* Au2SbSn [#59]: r²SCAN Fermi velocity (RMS average) 10.12 10⁵ m/s, a-axis plasma frequency 6.57 eV, plasma energy along the b direction 6.58 eV, ħω_p,c 6.92 eV
* As2GeSn2 [#166]: r²SCAN Fermi velocity (RMS average) 9.55 10⁵ m/s, a-axis plasma frequency 4.92 eV, plasma energy along the b direction 4.92 eV, ħω_p,c 5.93 eV
* PPd [#194]: r²SCAN Fermi velocity (RMS average) 7.63 10⁵ m/s, a-axis plasma frequency 5.62 eV, plasma energy along the b direction 5.62 eV, ħω_p,c 7.59 eV
* Au3HPd [#129]: r²SCAN Fermi velocity (RMS average) 10.15 10⁵ m/s, a-axis plasma frequency 6.97 eV, plasma energy along the b direction 6.97 eV, ħω_p,c 6.49 eV
* NSc3Zr5 [#156]: r²SCAN Fermi velocity (RMS average) 2.07 10⁵ m/s, a-axis plasma frequency 1.72 eV, plasma energy along the b direction 1.72 eV, ħω_p,c 2.63 eV
* AlAu5Cu4 [#83]: r²SCAN Fermi velocity (RMS average) 10.77 10⁵ m/s, a-axis plasma frequency 7.77 eV, plasma energy along the b direction 7.77 eV, ħω_p,c 7.65 eV
* IrSr3 [#63]: r²SCAN Fermi velocity (RMS average) 3.86 10⁵ m/s, a-axis plasma frequency 3.07 eV, plasma energy along the b direction 2.58 eV, ħω_p,c 2.17 eV
* Ta2O3F3 [R-3m]: r²SCAN Fermi velocity (RMS average) 4.91 10⁵ m/s, a-axis plasma frequency 3.76 eV, plasma energy along the b direction 3.76 eV, ħω_p,c 2.93 eV
* GaAl2C [P3m1]: r²SCAN Fermi velocity (RMS average) 6.81 10⁵ m/s, a-axis plasma frequency 6.01 eV, plasma energy along the b direction 6.01 eV, ħω_p,c 1.25 eV
* Au5Zn4Al [P4/mmm]: r²SCAN Fermi velocity (RMS average) 13.77 10⁵ m/s, a-axis plasma frequency 8.33 eV, plasma energy along the b direction 8.33 eV, ħω_p,c 8.00 eV
* Hf4CN3 [I4/mmm]: r²SCAN Fermi velocity (RMS average) 9.63 10⁵ m/s, a-axis plasma frequency 7.99 eV, plasma energy along the b direction 7.99 eV, ħω_p,c 4.89 eV
* Se4Sn3 [#166]: r²SCAN Fermi velocity (RMS average) 5.22 10⁵ m/s, a-axis plasma frequency 3.15 eV, plasma energy along the b direction 3.15 eV, ħω_p,c 2.81 eV
* Cu2Si [#194]: r²SCAN Fermi velocity (RMS average) 8.31 10⁵ m/s, a-axis plasma frequency 6.03 eV, plasma energy along the b direction 6.03 eV, ħω_p,c 7.02 eV
* MgAlB4 [P6/mmm]: r²SCAN Fermi velocity (RMS average) 11.28 10⁵ m/s
* N2ScTi [#166]: r²SCAN Fermi velocity (RMS average) 6.23 10⁵ m/s, a-axis plasma frequency 5.74 eV, plasma energy along the b direction 5.74 eV, ħω_p,c 5.59 eV
* Al3Ga3Zn5 [#160]: r²SCAN Fermi velocity (RMS average) 11.45 10⁵ m/s, a-axis plasma frequency 8.80 eV, plasma energy along the b direction 8.80 eV, ħω_p,c 7.60 eV
* C2GeV3 [#194]: r²SCAN Fermi velocity (RMS average) 2.76 10⁵ m/s, a-axis plasma frequency 3.97 eV, plasma energy along the b direction 3.97 eV, ħω_p,c 2.83 eV
* AgAuZn2 [I-4m2]: r²SCAN Fermi velocity (RMS average) 13.54 10⁵ m/s, a-axis plasma frequency 8.50 eV, plasma energy along the b direction 8.50 eV, ħω_p,c 5.50 eV
* GeNSc2 [#194]: r²SCAN Fermi velocity (RMS average) 6.01 10⁵ m/s, a-axis plasma frequency 4.78 eV, plasma energy along the b direction 4.78 eV, ħω_p,c 1.82 eV, plasma energy ratio max(ħω_p)/min(ħω_p) 2.63
* Be2GaN [P63/mmc]: r²SCAN Fermi velocity (RMS average) 8.64 10⁵ m/s, a-axis plasma frequency 7.39 eV, plasma energy along the b direction 7.39 eV, ħω_p,c 3.30 eV
* VGe2 (vanadium digermanide) [#139]: r²SCAN Fermi velocity (RMS average) 5.62 10⁵ m/s, a-axis plasma frequency 5.09 eV, plasma energy along the b direction 5.09 eV, ħω_p,c 3.97 eV
* AsGa2Ge [#115]: r²SCAN Fermi velocity (RMS average) 8.21 10⁵ m/s, a-axis plasma frequency 5.00 eV, plasma energy along the b direction 5.00 eV, ħω_p,c 3.01 eV
* Al2BaGa2 [#139]: r²SCAN Fermi velocity (RMS average) 6.89 10⁵ m/s, a-axis plasma frequency 4.21 eV, plasma energy along the b direction 4.21 eV, ħω_p,c 2.41 eV
* C15b Cu4MgSn: r²SCAN Fermi velocity (RMS average) 8.34 10⁵ m/s, a-axis plasma frequency 4.27 eV, plasma energy along the b direction 4.27 eV, ħω_p,c 4.27 eV
* CrRuV4 [#65]: r²SCAN Fermi velocity (RMS average) 5.68 10⁵ m/s, a-axis plasma frequency 5.82 eV, plasma energy along the b direction 4.84 eV, ħω_p,c 5.36 eV
* Lu3N4Zr [#12]: r²SCAN Fermi velocity (RMS average) 8.05 10⁵ m/s, a-axis plasma frequency 4.68 eV, plasma energy along the b direction 4.72 eV, ħω_p,c 3.75 eV
* Cu2Ti [#191]: r²SCAN Fermi velocity (RMS average) 4.68 10⁵ m/s, a-axis plasma frequency 4.59 eV, plasma energy along the b direction 4.59 eV, ħω_p,c 6.22 eV
* Ba2BiO6Zn [#225]: r²SCAN Fermi velocity (RMS average) 2.34 10⁵ m/s, a-axis plasma frequency 2.33 eV, plasma energy along the b direction 2.33 eV, ħω_p,c 2.33 eV
* Sb6Sn5 [#129]: r²SCAN Fermi velocity (RMS average) 12.89 10⁵ m/s, a-axis plasma frequency 8.50 eV, plasma energy along the b direction 8.50 eV, ħω_p,c 2.48 eV
* Be3Cu12Si4 [#220]: r²SCAN Fermi velocity (RMS average) 6.29 10⁵ m/s, a-axis plasma frequency 3.77 eV, plasma energy along the b direction 3.77 eV, ħω_p,c 3.77 eV
* Ti5Si3 [P63/mcm]: r²SCAN Fermi velocity (RMS average) 2.88 10⁵ m/s, a-axis plasma frequency 2.26 eV, plasma energy along the b direction 2.26 eV, ħω_p,c 3.12 eV
* Hf3LiN4 [#221]: r²SCAN Fermi velocity (RMS average) 10.29 10⁵ m/s, a-axis plasma frequency 5.34 eV, plasma energy along the b direction 5.34 eV, ħω_p,c 5.34 eV